* Rh₃Ir₄ (space group #139): r2SCAN resistivity times mean free path along worst axis 6.67 ×10⁻¹⁶ Ω m²
* Sc3AsS2 (space group P-3m1): r2SCAN resistivity times mean free path along worst axis 15.2 ×10⁻¹⁶ Ω m²
* Nb₅Si₂P (space group #140): r2SCAN resistivity times mean free path along worst axis 12.5 ×10⁻¹⁶ Ω m²
* Cu₂GaAl₂ (space group #59): r2SCAN resistivity times mean free path along worst axis 23.8 ×10⁻¹⁶ Ω m²
* Sr₂PdGe₂ (space group #12): r2SCAN resistivity times mean free path along worst axis 111 ×10⁻¹⁶ Ω m²
* Y2AsSe (space group R-3m): r2SCAN resistivity times mean free path along worst axis 19.0 ×10⁻¹⁶ Ω m²
* Ba2Pt4CuAs3 (space group P-4m2): r2SCAN resistivity times mean free path along worst axis 28.7 ×10⁻¹⁶ Ω m²
* Pt₂ZrIn (space group #59): r2SCAN resistivity times mean free path along worst axis 22.3 ×10⁻¹⁶ Ω m²